At the GGA-PBE level, NiAs-type AuSn shows a density of states within about 0.2 eV of the Fermi level of 0.333 states/eV per atom and a mean Fermi velocity of 11.51 10⁵ m/s. At the DFT-LDA level, a (110) slab of LaAlGe (ca. 8 Å thick) shows a density of states within about 0.2 eV of the Fermi level of 0.489 states/eV per atom. According to GGA-PBEsol, SnSi2CGe2 (Imm2, no. 44) has a density of states within about 0.2 eV of the Fermi level of 0.025 states/eV per atom. According to GGA-PBEsol, the NbFeCoSi(110) surface (F-43m, no. 216) (4.1 Å thick layer) has a density of states within about 0.2 eV of the Fermi level of 0.911 states/eV per atom and a largest spin moment on one atom of 0.000 μB. According to GGA-PBE, the (0001) surface of D019 WCo3 (P63/mmc) (6.1 Å film) has a density of states within about 0.2 eV of the Fermi level of 0.985 states/eV per atom, a spin polarisation near the Fermi level of -53.97 % and a largest spin moment on one atom of 0.742 μB. At the GGA-PBE level, the (010) surface of TiIrO4 (Cmmm) (9.8 Å film) shows a density of states within about 0.2 eV of the Fermi level of 0.523 states/eV per atom. At the optB86b-vdW level, the CoPtGeSi(100) surface (Pmn21, no. 31) (7.0 Å thick layer) shows a density of states within about 0.2 eV of the Fermi level of 0.659 states/eV per atom. According to GGA-PBE, TaNb2P3 (P-6m2, no. 187) has a density of states within about 0.2 eV of the Fermi level of 0.211 states/eV per atom. According to GGA-PBE, ordered Zr0.2Ti0.8N (Immm, no. 71) has a density of states within about 0.2 eV of the Fermi level of 0.433 states/eV per atom. At the GGA-PBE level, a two-dimensional structure of TaMoS4 (Pm, no. 6) (number of layers: 2) shows a density of states within about 0.2 eV of the Fermi level of 0.430 states/eV per atom. According to GGA-PBE, the NiCu5(010) surface (C2/m, no. 12) (3.8 Å thick layer) has a density of states within about 0.2 eV of the Fermi level of 0.576 states/eV per atom. At the GGA-PBE level, the MoFeP(100) surface (Pnma, no. 62) (11.8 Å thick layer) (remark: doubtful) shows a density of states within about 0.2 eV of the Fermi level of 1.000 states/eV per atom.